First-principles data

monoclinic Sc2(CN2)3 [C2/m, No. 12]; r2SCAN; volumetric mass density 2.34 g/cm³; energy relative to competing phases 7 meV/atom; E_coh 6.28 eV/atom
PrInO3 [Pnma]; r2SCAN; volumetric mass density 7.27 g/cm³; energy relative to competing phases -32 meV/atom
Cs2HgF4 [I4/mmm]; r2SCAN+rVV10; volumetric mass density 5.91 g/cm³; energy relative to competing phases -5 meV/atom; E_coh 3.29 eV/atom
KBiS2 [C2/c]; r2SCAN+rVV10; volumetric mass density 4.48 g/cm³; energy relative to competing phases 52 meV/atom; E_coh 3.31 eV/atom
rhombohedral NaY3Bi2Te2 [R-3m, No. 166]; PBEsol; volumetric mass density 6.55 g/cm³; density of states at the Fermi energy 0.12 per eV per atom
rhombohedral PbIn2Te4 [R-3m, No. 166]; r2SCAN+rVV10; volumetric mass density 6.98 g/cm³; energy relative to competing phases 55 meV/atom; E_coh 3.02 eV/atom; density of states at the Fermi energy 0.08 per eV per atom
orthorhombic Cs2NaBAs2 [Immm, No. 71]; r2SCAN+rVV10; volumetric mass density 3.59 g/cm³; energy relative to competing phases 83 meV/atom; E_coh 2.97 eV/atom
cubic LaRhBi [F-43m, No. 216]; PBE; volumetric mass density 9.15 g/cm³; energy relative to competing phases 60 meV/atom; E_coh 4.88 eV/atom; density of states at the Fermi energy 2.15 per eV per atom
tetragonal Li2Sn5 [P4/mbm, No. 127]; r2SCAN; volumetric mass density 6.13 g/cm³; energy relative to competing phases 37 meV/atom; E_coh 2.93 eV/atom; density of states at the Fermi energy 0.38 per eV per atom
cubic Sr2BiAlO6 [Fm-3m, No. 225]; r2SCAN; volumetric mass density 6.72 g/cm³; energy relative to competing phases 38 meV/atom; E_coh 5.10 eV/atom
tetragonal TlPbTe2Br2 [P4mm, No. 99]; r2SCAN+rVV10; volumetric mass density 7.27 g/cm³; E_coh 2.87 eV/atom; density of states at the Fermi energy 0.157 per eV per atom
tetragonal CaNiZnSi2 [I-4m2, No. 119]; r2SCAN; volumetric mass density 4.54 g/cm³; energy relative to competing phases 30 meV/atom; E_coh 4.00 eV/atom; density of states at the Fermi energy 0.34 per eV per atom
trigonal Pt2ZrSe6 [P-3m1, No. 164]; r2SCAN+rVV10; volumetric mass density 7.42 g/cm³; energy relative to competing phases 13 meV/atom; E_coh 4.63 eV/atom
monoclinic KVBr6 [C2/c, No. 15]; r2SCAN+rVV10; volumetric mass density 4.18 g/cm³; energy relative to competing phases 44 meV/atom; E_coh 2.90 eV/atom
rutile VO2 [P42/mnm, No. 136]; r2SCAN+rVV10; volumetric mass density 4.75 g/cm³; E_coh 6.22 eV/atom; density of states at the Fermi energy 0.42 per eV per atom [measured: density 4.65 g/cm³ (C4 (rutile type)); VO2 (P21/c): cohesive energy 5.96 eV per atom (heats of formation)]
α-SrUO4; BEEF-vdW; volumetric mass density 7.58 g/cm³